Computed values

Q: What does transition-state theory on optB88-vdW//r2SCAN+rVV10 (no better than guessing on published processes) give for the initial uptake of (1-ethyl-1,4-cyclohexadiene)(ethylbenzene)ruthenium with no inhibitor on clean (0001) surface of ruthenium in comparison with amorphous SiO2 bearing 4.1 OH per square nanometer (precursor at 10 Pa) (remark: r2SCAN+rVV10 missed its lab check on sticking probabilities; first steps on ideal surfaces, not a film's selectivity; one patch of a glass that a learned potential made; the reference surface relaxed to a lower form; the slab has a lower form; this approach missed its lab check on selectivity; uptake on Ru(0001) may be too high; uptake on SiO2 is rough)?
A: The log10 of the uptake selectivity for Ru(0001) over SiO2 (ratio of rates) at 150 °C is 0.9.